First-principles data

| crystal | case | method | remark | result |
|---|---|---|---|---|
| slab model of the monoclinic ZrO2 (110) surface (P21/c, free-standing, 5 cation layers) | bare | r²SCAN+rVV10 | the same calculation in HSE06 missed its lab check; the k-mesh can miss a band edge | E_vac − E_VBM(bulk) on the side with the higher vacuum level 6.17 eV; bulk-referenced ionization potential on the side with the lower vacuum level 6.14 eV |
| amorphous HfO2 surface bearing 6.7 OH groups per nm² | reaction O-H* + Ta(NMe2)5 → O-Ta(NMe2)4* + HNMe2 (Ta(NMe2)5 = pentakis(dimethylamido)tantalum), 1.19 nm² cell, gas at 10 Pa | transition-state theory on r²SCAN+rVV10 | this method missed its lab check on sticking probabilities; a lower, reacted state exists; an upper limit; no saddle was found; one patch of a glass that a learned potential made | log10 of the reaction probability at 250 °C 0.0 |